Calculated properties

When LuSc3Mo4C8 (space group P-3m1) is calculated with linear response in r2SCAN, the λ_e-ph is 1.85.
We ran linear response in PBEsol on Sc2Mg2O (space group Fd-3m) and found that its λ_e-ph is 0.17.
We ran linear response in r2SCAN on Ta2V3Ge (space group R-3m) and found that its λ_e-ph is 0.68.
When Ca4ZnSi7 (space group P-6m2) is calculated with linear response in PBEsol, the λ_e-ph is 0.79.
We ran linear response in r2SCAN on NiCu3Be4 (space group Im-3m) (spin-orbit: if heavy) and found that its λ_e-ph is 0.35.
When La6YCd (space group R32) is calculated with linear response in PBEsol (remark: relaxed again into space group Fm-3m), the λ_e-ph is 1.07.
When MgAl4 (space group P-3m1) (spin-orbit: if heavy) is calculated with linear response in r2SCAN, the λ_e-ph is 0.44.
When antiperovskite Sc3InB (spin-orbit: if heavy) is calculated with linear response in r2SCAN, the λ_e-ph is 0.61.
We ran linear response in r2SCAN on Y2Sc2Zr2BeB11 (space group P-6m2) (spin-orbit: if heavy) and found that its λ_e-ph is 0.39.
We ran linear response in r2SCAN on Li3Pd2H7 (space group I4/mmm) (spin-orbit: if heavy) and found that its λ_e-ph is 0.42.
We ran linear response in r2SCAN on ScSe (space group P63/mmc) and found that its λ_e-ph is 0.34.
When NbRuSn (space group F-43m) is calculated with linear response in r2SCAN, the λ_e-ph is 1.57.
When Ti3Al2O (space group P4132) is calculated with linear response in r2SCAN, the λ_e-ph is 0.33.
We ran linear response in r2SCAN on ZrTiN2 (space group R-3m) (spin-orbit: if heavy) and found that its λ_e-ph is 0.81.
When BaMgZn4 (space group P6/mmm) (spin-orbit: if heavy) is calculated with linear response in r2SCAN, the λ_e-ph is 0.45.
We ran linear response in r2SCAN on ZnGa7 (space group Pm) (spin-orbit: if heavy) and found that its λ_e-ph is 0.40.
We ran linear response in r2SCAN on LiTiAlB6 (space group P6mm) (spin-orbit: if heavy) and found that its λ_e-ph is 0.45.
We ran linear response in r2SCAN on ZrNb2C3 (space group Immm) and found that its λ_e-ph is 0.75.
When C14 Laves phase ScTc2 (space group P63/mmc) is calculated with linear response in PBEsol, the λ_e-ph is 1.41.
When Nb2MoGe2 (space group P4/mbm) is calculated with linear response in r2SCAN, the λ_e-ph is 0.73.
We ran linear response in r2SCAN on Li2Nb5Pd (space group P4/nmm) (spin-orbit: if heavy) and found that its λ_e-ph is 0.99.
When Zr2Nb2Zn (space group I4/mmm) (spin-orbit: if heavy) is calculated with linear response in r2SCAN, the λ_e-ph is 0.97.
We ran linear response in r2SCAN on V3BN (space group Pnma) and found that its λ_e-ph is 0.45.
When ThRuAsO (space group P4/nmm) is calculated with linear response in PBEsol, the λ_e-ph is 0.94.
We ran linear response in r2SCAN on Zr8Tc (space group R-3) (spin-orbit: if heavy) and found that its λ_e-ph is 1.68.
We ran linear response in r2SCAN on ScHf3N4 (space group Pm-3m) and found that its λ_e-ph is 0.61.
We ran linear response in r2SCAN on Sc3Zr5N8 (space group R-3m) and found that its λ_e-ph is 0.65.
We ran linear response in r2SCAN on Ba3Nb4O12 (space group Im-3m) (spin-orbit: if heavy) and found that its λ_e-ph is 0.23.
When NaLi2C12 (space group P6/mmm) (spin-orbit: if heavy) is calculated with linear response in r2SCAN, the λ_e-ph is 0.37.
When ScMoC2 (space group P63/mmc) is calculated with linear response in PBEsol, the λ_e-ph is 1.81.
We ran linear response in r2SCAN on CaZn10In (space group I41/amd) and found that its λ_e-ph is 0.31.
When Zr4Nb4Ni (space group Cmc21) is calculated with linear response in r2SCAN, the λ_e-ph is 1.06.